Simulation summary

HgAl<sub>4</sub>As<sub>4</sub>S in R3m was studied in r²SCAN+D3(BJ), where its effective mass of electrons equals 0.17 mₑ.
Within TASK, KBaAs in F-43m is found to have an effective mass of electrons of 1.33 mₑ.